Computed values

compound  space group  system  functional  remark  result
MgV2O6  C2/m  -  DFT (r2SCAN)  doubtful  conduction-band effective mass 2.81 mₑ
Al3N2P  #8  -  revPBE0  -  calculated largest spacing between adjacent energy levels near the Fermi level 1.714 eV; calculated ε(lowest unoccupied) − ε(highest occupied) 1.714 eV
D024 TiPt3  -  Au-for-Pt substitution (AuPt) (site 1 of 2), 8.33% Au  optB88-vdW  -  density of electronic states g(E) within roughly 0.4 eV on either side of the Fermi level 0.653 states/eV per atom
neodymium monotelluride  -  slab model of the (001) surface, about 10 Å thick, with Mn for the outermost Nd  hybrid DFT (HSE06)  -  calculated electronic band gap 0.00 eV
211 MAX phase chromium aluminum carbide  -  Ta-for-Cr substitution (TaCr), 1 in 16  DFT-LDA  -  density of electronic states g(E) within roughly 0.4 eV on either side of the Fermi level 0.885 states/eV per atom; total spin magnetic moment of the cell 0.002 μB; maximum local spin moment 0.001 μB
MgLa2FeO6  R-3  neutral Fe-on-Mg antisite, 40-atom cell  DFT (r2SCAN)  -  density of electronic states g(E) within roughly 0.4 eV on either side of the Fermi level 0.190 states/eV per atom; spin polarization ratio near the Fermi energy 32.98 %; total spin magnetic moment of the cell 21.98 μB; maximum local spin moment 3.961 μB
CeSb  Fm-3m  Pb substituting for Sb, 1 in 16  DFT (PBEsol)  -  length of lattice vector a 6.267 angstrom; average nearest-neighbor distance at the 6-coordinate dopant site 3.155 angstrom; ΔV_atom/V_atom 0.144 %
Sr2AgZn (110)  #123  5.4 Å film  HSE12  -  density of electronic states g(E) within roughly 0.2 eV on either side of the Fermi level 0.781 states/eV per atom